{"formula": "Ge₂MoO₆", "sg": "No. 60", "xc": "r²SCAN", "remark": "the magnetic order is undecided", "net magnetic moment μ [μB/atom]": 0.00}
{"formula": "NiMo2O6", "sg": "P42/mnm", "xc": "HSE", "net magnetic moment μ [μB/atom]": 0.00}